With rev-vdW-DF2, we obtain for the reaction 3 RhCp(CO)2(g) + 4 SiH3CH3(g) → Rh3Si4(s) + 19/5 CpH(g) + 6 CO(g) + 81/10 H2(g) (remark: this method missed its lab check, putting depositions too far uphill) an electronic reaction energy ΔEr of 2.22 eV, a ΔrG at 200 °C, pi = 1 bar for every gas of -4.85 eV, a ΔrG at 300 °C, pi = 1 bar for every gas of -6.12 eV and a ΔrG at 400 °C, pi = 1 bar for every gas of -7.39 eV. With r2SCAN+rVV10//rev-vdW-DF2, we obtain for the reaction Nb(CH3O)5(g) + 8 SiH2I2(g) → NbSi2(s) + 5 SiI3OCH3(g) + SiH3I(g) + 13/2 H2(g) (remark: this method missed its lab check, putting depositions too far uphill) an electronic reaction energy ΔEr of -3.38 eV, a ΔrG at 200 °C, pi = 1 bar for every gas of -4.83 eV, a ΔrG at 300 °C, pi = 1 bar for every gas of -5.11 eV and a ΔrG at 400 °C, pi = 1 bar for every gas of -5.39 eV. Calculations on the reaction Ru(EtCp)2(g) + 1/3 Si3H8(g) → RuSi(s) + 2 cyclo[C(CHCH3)CHCHCHCH](g) + 7/3 H2(g) with rev-vdW-DF2 (remark: this method missed its lab check, putting depositions too far uphill) yield an electronic reaction energy ΔEr of 0.99 eV, a ΔrG at 200 °C, pi = 1 bar for every gas of -1.43 eV, a ΔrG at 300 °C, pi = 1 bar for every gas of -1.86 eV and a ΔrG at 400 °C, pi = 1 bar for every gas of -2.29 eV. With optB88-vdW//rev-vdW-DF2, we obtain for the reaction Ru(tmm)(CO)3(g) + AlCl3(g) + 1/2 H2(g) → RuAl(s) + 2 C2H2(g) + 3 CO(g) + 3 HCl(g) (tmm: trimethylenemethane) (remark: this method missed its lab check, putting depositions too far uphill) an electronic reaction energy ΔEr of 8.80 eV, a ΔrG at 200 °C, pi = 1 bar for every gas of 4.42 eV, a ΔrG at 300 °C, pi = 1 bar for every gas of 3.62 eV and a ΔrG at 400 °C, pi = 1 bar for every gas of 2.81 eV. With RPBE//rev-vdW-DF2, we obtain for the reaction Mo((CH3)3CN)2(N(CH3)2)2(g) + 3 CH3CH(CH3)OH(g) → Mo(s) + 3 CH3C(CH3)O(g) + 4 CH3NCH2(g) + 4 CH4(g) (remark: this method missed its lab check, putting depositions too far uphill) an electronic reaction energy ΔEr of 2.06 eV, a ΔrG at 200 °C, pi = 1 bar for every gas of -4.01 eV, a ΔrG at 300 °C, pi = 1 bar for every gas of -5.11 eV and a ΔrG at 400 °C, pi = 1 bar for every gas of -6.21 eV. Calculations on the reaction Sc(Me-amd)Cp2(g) + 3 Al(CH3CH(CH2)CH3)3(g) → Al3Sc(s) + 2 CpH(g) + 3 CH3CH(CH3)CH3(g) + 6 CH3C(CH2)CH3(g) + CH3CHNCH3(g) + HCN(g) + H2(g) (Me-amd: N,N'-dimethylacetamidinate) with optB88-vdW//rev-vdW-DF2 (remark: this method missed its lab check, putting depositions too far uphill) yield an electronic reaction energy ΔEr of 6.93 eV, a ΔrG at 200 °C, pi = 1 bar for every gas of -1.02 eV, a ΔrG at 300 °C, pi = 1 bar for every gas of -2.51 eV and a ΔrG at 400 °C, pi = 1 bar for every gas of -3.99 eV. With r2SCAN+rVV10//rev-vdW-DF2, we obtain for the reaction IrH(PF3)4(g) + SiCl4(g) + 3/2 H2(g) → IrSi(s) + 4 PF3(g) + 4 HCl(g) (remark: this method missed its lab check, putting depositions too far uphill) an electronic reaction energy ΔEr of 4.74 eV, a ΔrG at 200 °C, pi = 1 bar for every gas of 1.05 eV, a ΔrG at 300 °C, pi = 1 bar for every gas of 0.34 eV and a ΔrG at 400 °C, pi = 1 bar for every gas of -0.36 eV. Calculations on the reaction 2 Ni(tmeda)Cl2(g) + 4 SiHCl3(g) → Ni2Si(s) + 2 tmeda(g) + 3 SiCl4(g) + 4 HCl(g) (tmeda: tetramethylethylenediamine) with rev-vdW-DF2 (remark: this method missed its lab check, putting depositions too far uphill) yield an electronic reaction energy ΔEr of -0.33 eV, a ΔrG at 200 °C, pi = 1 bar for every gas of -2.61 eV, a ΔrG at 300 °C, pi = 1 bar for every gas of -3.03 eV and a ΔrG at 400 °C, pi = 1 bar for every gas of -3.45 eV.